According to one-shot HSE06 on r2SCAN+rVV10 orbitals and geometries, a free-standing Hf0.5Zr0.5O2 slab (parent phase: monoclinic P21/c, orientation: (-111), cation layers: 6) (alternate Hf and Zr planes, no passivation, 1 Zn for Hf and 1 V_O per 44 Å² of cell area, dopants in the innermost layers) (remark: not checked against measurements) has a solution energy, taking up wurtzite ZnO and giving off monoclinic HfO2 of 2.048 eV per Zn.